Computed values

compound	case	method	remark	Ga 1s binding energy shift in the initial-state approximation, relative to the Ga mean in the pristine film [eV]	initial-state Ga 1s core-level shift (CLS) from the same atom's binding energy in the pristine structure [eV]
InGaZnO4 in the amorphous phase	Ga atom (bonded to 4 O; 3.63 Å from the defect) at interstitial H (charge +1; as a hydroxyl; nearest metals Ga at 2.6 Å, In at 2.6 Å, Zn at 2.6 Å, Zn at 2.9 Å and Ga at 3.2 Å)	DFT (r2SCAN)	not checked against measurements; a learned potential made the glass; includes a lasting rearrangement of the glass; without the cell's charged background, about 0.2 eV higher per unit of positive charge; with the core hole its sign may differ	-0.56	-0.10